{"compound": "amorphous SiO2 with 1.4 free OH per nm²", "system": "etch step (*O)3Si(OH) + HF(g) → (*O)2SiF(OH) + *OH (HF breaking the Si-O back bond), at the Si that starts bonded to O at 1.62, O at 1.64, O at 1.64 and O at 1.66 Å, whose 1.64 Å bond breaks, 1.45 nm² cell", "method": "HSE06-D3(BJ)//r2SCAN+rVV10 with a ωB97M-V cluster correction", "remark": "not checked against measurements; a lower adsorbed state, with the proton already passed, may exist; one patch of a glass that a learned potential made; one site of one small amorphous model; the surface is metastable, as it has a lower form", "reactant adsorption energy (negative if bound) [eV]": -0.57}
{"compound": "low-density amorphous InGaZnO4 (5.53 g/cm³)", "system": "In atom (bonded to 5 O; 3.26 Å from the defect) at an O vacancy holding one H (charge +1; as H on metal; the missing O was bonded to 2 In and 1 Ga; nearest metals In at 2.0 Å, In at 2.2 Å, Ga at 2.9 Å, Ga at 3.1 Å and Zn at 3.2 Å)", "method": "HSE06 on r2SCAN geometries", "remark": "such values missed their lab check, which had only other elements; a learned potential made the glass", "¹¹⁵In NQCC (C_Q) [MHz]": -75}